[TM] Cd3Mg2Se4Te [Imm2]: ΔEf = -0.76 eV/atom
[r²SCAN] tetragonal Pt2Si3 [P-4c2, no. 116]: ΔEf = -0.16 eV/atom
[rMS-RPBEl] monoclinic SrCr2O5 [P21/m, no. 11] (remark: doubtful: it includes the strain energy of another functional's geometry): ΔEf = -2.03 eV/atom
[r²SCAN] Ge2Sn2STe3 [Pmmm]: ΔEf = -0.11 eV/atom
[MS1] tetragonal LaNiRhSn2 [P4/nmm, no. 129] (remark: doubtful: it includes the strain energy of another functional's geometry): ΔEf = -0.76 eV/atom
[RPA@PBEsol] tetragonal Nb2Mn [I4/mmm, no. 139] (remark: doubtful: it includes the strain energy of another functional's geometry): ΔEf = -0.07 eV/atom
[PBEsol] tetragonal Zr4Ni4LiAg [P4/mnc, no. 128]: ΔEf = -0.34 eV/atom
[r²SCAN] cubic Sr3SnS4 [Pm-3m, no. 221]: ΔEf = -1.97 eV/atom
[r²SCAN] KZnInCl6 [P312]: ΔEf = -1.59 eV/atom
[AM05] In2NBi [P4/nmm] (remark: doubtful: it includes the strain energy of another functional's geometry): ΔEf = 0.32 eV/atom
[PET-MAD-S 1.6 (machine-learned potential)] wurtzite indium antimonide: ΔEf = -0.23 eV/atom; vs lab value: InSb (cubic, F-43m): formation enthalpy = -0.158 eV/atom (298 K)
[PET-OMat-S (machine-learned potential)] tetragonal Ta2MnIr2NiZn2 [P-4m2, no. 115]: ΔEf = -0.37 eV/atom